Calculated properties

Crystal & Functional & Remark & σ(Ea) of the defect diffusivity across samples, q = +1, T = 100–400 °C [eV] \\
\hline
interstitial H in non-crystalline Ga-Zn oxide of metal ratio Ga:Zn = 2:1 & HISS + transition-state theory with r2SCAN prefactors & a learned potential made the glass; the activation energy is too high, to judge by measurements & 0.19 \\